Simulation summary

aqueous [Ru(C2H4NO2)(OH)(H2O)3], octahedral, singlet, ligand bound by 1 amine N and 1 carboxyl O; ligand, in any protonation state: glycinate | ωB97M-V/SMD//B3LYP-D4 with 12 explicit outer waters | combined IAO charge of all outer-sphere H2O molecules -0.13 e
[Ge(C4H5O5)(OH)3](aq), trigonal bipyramidal, singlet, ligand bound by 1 alcohol O and 1 carboxyl O, protonated at carboxyl O ×2; ligand, in any protonation state: L-malate | ωB97M-V/SMD//B3LYP-D4 with 12 explicit outer waters | combined IAO charge of all outer-sphere H2O molecules 0.04 e
aqueous-phase [Fe(C7H5O2)(H2O)5]2+, octahedral, sextet, ligand bound by 1 carboxyl O; ligand, in any protonation state: benzoate | ωB97M-V/SMD//B3LYP-D4 with 12 explicit outer waters | combined IAO charge of all outer-sphere H2O molecules 0.76 e
[TiF2(OH)(H2O)3](aq), S = 1/2 state in an octahedral environment | ωB97M-V/SMD//B3LYP-D4 with 12 explicit outer waters | combined IAO charge of all outer-sphere H2O molecules 0.09 e
[ReO3(C2HO4)(H2O)2](aq), octahedral, singlet, ligand bound by 1 carboxyl O, protonated at carboxyl O; ligand, in any protonation state: oxalate | ωB97M-V/SMD//B3LYP-D4 with 12 explicit outer waters (remark: a species may have a lower form) | combined IAO charge of all outer-sphere H2O molecules 0.29 e